With RPBE, we obtain for H diffusion along the fcc Rh Σ3[1-10](112) STGB (remark: the same calculation in r2SCAN missed its lab check) an activation energy including any defect formation (along [1-10]) of 0.06 eV, an activation energy including any defect formation (along [11-1]) of 0.57 eV, an activation energy in the easiest direction minus the bulk's of -0.31 eV and an activation energy in the easiest direction minus the bulk's, plus the segregation energy of -0.53 eV.

With GGA-PBEsol, we obtain for S diffusion within the Σ5 symmetric tilt grain boundary with (310) boundary plane and [001] tilt axis in fcc Cu (remark: the same calculation in r2SCAN missed its lab check) an activation energy including any defect formation (along [001]) of 0.70 eV, an activation energy including any defect formation (along [1-30]) of 1.29 eV, an activation energy in the easiest direction minus the bulk's of -0.91 eV and an activation energy in the easiest direction minus the bulk's, plus the segregation energy of -1.84 eV.

Calculations on in-plane diffusion of F in the Σ3 (112)/[1-10] symmetric tilt GB of BCC W with RPBE (remark: the same calculation in r2SCAN missed its lab check) yield an activation energy including any defect formation (along [1-10]) of 1.44 eV, an activation energy including any defect formation (along [11-1]) of 1.27 eV, an activation energy in the easiest direction minus the bulk's of 0.13 eV and an activation energy in the easiest direction minus the bulk's, plus the segregation energy of -0.91 eV.

Calculations on O diffusion along the Σ13 (510)[001] symmetric tilt grain boundary in bcc Mo with GGA-PBEsol (remark: the same calculation in r2SCAN missed its lab check) yield an activation energy including any defect formation (along [001]) of 0.60 eV and an activation energy including any defect formation (along [1-50]) of 2.41 eV.

With GGA-PBEsol, we obtain for Ge diffusion within the Σ5 symmetric tilt grain boundary with (210) boundary plane and [001] tilt axis in fcc Al (remark: the same calculation in r2SCAN missed its lab check) an activation energy including any defect formation (along [001]) of 0.53 eV, an activation energy including any defect formation (along [1-20]) of 0.85 eV, an activation energy in the easiest direction minus the bulk's of -0.76 eV and an activation energy in the easiest direction minus the bulk's, plus the segregation energy of -1.06 eV.

Calculations on grain boundary self-diffusion along the (20-21)[1-210] symmetric tilt boundary in hcp Ru with GGA-PBEsol (remark: the same calculation in r2SCAN missed its lab check) yield an activation energy including any defect formation (along [1-210]) of 3.17 eV and an activation energy including any defect formation (along [10-1-4]) of 4.52 eV.